Compound, Space group, Method, E_f [eV/atom], experimental value
KMgP, P63/mmc, hybrid DFT (HSE06), -0.6, -
CsF3O2W, "Imma, no. 74", DFT (r2SCAN), -2.8, -
La2O6PaRb, "P-3m1, no. 164", DFT (r2SCAN), -3.5, -
Au2BaNaSb2, "P-3m1, no. 164", DFT-PBEsol, -0.6, -
AgCl, P63/mmc, r2SCAN+rVV10, -0.7, "AgCl (cerargyrite, Fm-3m): formation enthalpy -127.07 kJ/mol (298 K)"
O6ScSn2Ta, "R3, no. 146", HSE06+D3, -2.4, -
LaSiY2, "R-3m, no. 166", DFT (r2SCAN), -0.2, -
Y2AgHg3, Pmm2, r2SCAN+rVV10, -0.5, -
YbAg8, I41/amd, DFT (r2SCAN), -0.1, -
HfSe3Tl2, "P2_1/m, no. 11", r2SCAN+rVV10, -1.0, -
Cs4BaAs2, P42/mcm, r2SCAN+rVV10, -0.7, -
NaLuF4, P21/c, DFT (r2SCAN), -3.9, -
cubic perovskite Br3CaCs, "Pm-3m, no. 221", r2SCAN+rVV10, -2.3, -
Pb6ThY, "Fm-3m, no. 225", DFT (r2SCAN), -0.3, -
ILiMg, "Cmcm, no. 63", r2SCAN+rVV10, -0.7, -
NNb2P, "P6_3/mmc, no. 194", DFT (r2SCAN), -1.0, -
Ga5Ti3, "Pmmm, no. 47", DFT (r2SCAN), -0.5, -
Ba2O6PbTl, "Fm-3m, no. 225", DFT-PBEsol, -1.5, -
Cu4K3Se4, "Amm2, no. 38", r2SCAN+rVV10, -0.7, -
Ag4BrCuI4, "I-4, no. 82", DFT (r2SCAN), -0.3, -
monoclinic InO4Ta, -, hybrid DFT (HSE06), -2.4, -
HScTe, "P-6m2, no. 187", DFT (r2SCAN), -1.1, -
Li6MgN4Ti, "P-43m, no. 215", DFT (r2SCAN), -0.9, -
BiNbSe2, "P-6m2, no. 187", r2SCAN+rVV10, -0.8, -
IrNaSSe, "P3m1, no. 156", DFT (r2SCAN), -0.8, -
Na2TlIrF6, R3, r2SCANh, -2.3, -
Mo2Na2O7, "P2_1, no. 4", r2SCAN+rVV10, -2.2, Mo2Na2O7 (Cmce): formation enthalpy -2245.1 kJ/mol (298 K)
AcHf2KO6, "Pmn2_1, no. 31", DFT-PBEsol, -3.3, -
La5ThAl2, Amm2, DFT (r2SCAN), -0.2, -
AcPa2Pt3P3, P-6m2, DFT (r2SCAN), -1.3, -
LiLuSe2, P3m1, DFT (r2SCAN), -1.9, -
AsBaS3, "P2_1/c, no. 14", DFT (r2SCAN), -1.2, -